{"formula": "HfMnAu4 intermetallic", "sg": "C2/m, no. 12", "xc": "r2SCAN meta-GGA", "lattice parameter along the a axis [Å]": 9.350, "b lattice parameter [Å]": 3.519, "lattice parameter c [Å]": 6.932, "density ρ [g/cm^3]": 15.97, "average nearest-neighbour interatomic distance [Å]": 2.835, "angle between the a and c axes of the conventional cell [deg]": 111.4}
{"formula": "CdAs2", "sg": "I4122", "case": "-1.5% biaxial strain in the (110) plane", "xc": "HSE06 hybrid DFT", "lattice parameter along the a axis [Å]": 8.038, "lattice parameter c [Å]": 4.636, "density ρ [g/cm^3]": 5.818, "average nearest-neighbour interatomic distance [Å]": 2.519, "minimum distance from As to its nearest neighbors [Å]": 2.426, "maximum first-shell As–neighbour separation r_max [Å]": 2.713, "observed": "unstrained CdAs2 (tetragonal, I4122): a = 7.95, c = 4.68 Å, density 5.8 g/cm³"}
{"formula": "S5SeSnZr2", "sg": "P3m1, no. 156", "case": "at 1 GPa", "xc": "r²SCAN+D3(BJ)", "lattice parameter along the a axis [Å]": 3.671, "lattice parameter c [Å]": 17.38, "density ρ [g/cm^3]": 4.423, "average nearest-neighbour interatomic distance [Å]": 2.573, "minimum distance from Se to its nearest neighbors [Å]": 2.677, "maximum first-shell Se–neighbour separation r_max [Å]": 2.677}
{"formula": "Br4I2NbO2Ta", "sg": "Cm, no. 8", "case": "+1.6% uniaxial strain along [001]", "xc": "r²SCAN+D3(BJ)", "lattice parameter along the a axis [Å]": 14.09, "b lattice parameter [Å]": 3.833, "lattice parameter c [Å]": 12.28, "density ρ [g/cm^3]": 5.162, "average nearest-neighbour interatomic distance [Å]": 2.328, "minimum distance from Br to its nearest neighbors [Å]": 2.436}
{"formula": "AlPSeZn", "sg": "R3m, no. 160", "case": "+2.4% biaxial strain in the (0001) plane", "xc": "r2SCAN meta-GGA", "lattice parameter along the a axis [Å]": 4.015, "lattice parameter c [Å]": 19.08, "density ρ [g/cm^3]": 3.783, "average nearest-neighbour interatomic distance [Å]": 2.383, "minimum distance from Zn to its nearest neighbors [Å]": 2.339, "maximum first-shell Zn–neighbour separation r_max [Å]": 2.491}
{"formula": "AuK5O2Te", "sg": "P4/mmm, no. 123", "xc": "HSE06 hybrid DFT", "lattice parameter along the a axis [Å]": 5.400, "lattice parameter c [Å]": 9.282, "density ρ [g/cm^3]": 3.388, "average nearest-neighbour interatomic distance [Å]": 2.566}
{"formula": "GeS2", "sg": "P3121, no. 152", "case": "-1.5% biaxial strain in the (0001) plane", "xc": "HSE06 hybrid DFT", "lattice parameter along the a axis [Å]": 5.825, "lattice parameter c [Å]": 7.040, "density ρ [g/cm^3]": 3.293, "average nearest-neighbour interatomic distance [Å]": 2.225, "minimum distance from Ge to its nearest neighbors [Å]": 2.225, "maximum first-shell Ge–neighbour separation r_max [Å]": 2.234, "observed": "unstrained GeS2 (orthorhombic, Fdd2): density 3.01 g/cm³ (298 K)"}
{"formula": "La2ScAg", "sg": "P4mm", "xc": "DFT (PBEsol)", "lattice parameter along the a axis [Å]": 3.558, "lattice parameter c [Å]": 8.417, "density ρ [g/cm^3]": 6.711, "average nearest-neighbour interatomic distance [Å]": 3.121}
{"formula": "Ag2Al2STe3", "sg": "C2, no. 5", "case": "at 1.5 GPa", "xc": "HSE06 hybrid DFT", "lattice parameter along the a axis [Å]": 12.87, "b lattice parameter [Å]": 6.238, "lattice parameter c [Å]": 6.113, "density ρ [g/cm^3]": 5.185, "average nearest-neighbour interatomic distance [Å]": 2.468, "average of the 4 shortest interatomic distances from the Al site [Å]": 2.518}
{"formula": "silver indium tin antimonide Ag4InSn3Sb4", "sg": "Pm, no. 6", "xc": "DFT (PBEsol)", "lattice parameter along the a axis [Å]": 6.911, "b lattice parameter [Å]": 5.736, "lattice parameter c [Å]": 7.000, "density ρ [g/cm^3]": 8.315, "average nearest-neighbour interatomic distance [Å]": 2.935, "angle between the a and c axes of the conventional cell [deg]": 90.25}
{"formula": "CsNbCl6", "sg": "R-3", "case": "at 2 GPa", "xc": "HSE06 hybrid DFT", "remark": "doubtful: two programs disagree under PBEsol", "lattice parameter along the a axis [Å]": 9.323, "dilatation ΔV/V [%]": -16.09}
{"formula": "Cd2GeSe4", "sg": "I-42m, no. 121", "xc": "r2SCAN meta-GGA", "lattice parameter along the a axis [Å]": 6.166, "lattice parameter c [Å]": 10.57, "density ρ [g/cm^3]": 5.067, "average nearest-neighbour interatomic distance [Å]": 2.451, "minimum distance from Se to its nearest neighbors [Å]": 2.367, "maximum first-shell Se–neighbour separation r_max [Å]": 2.659}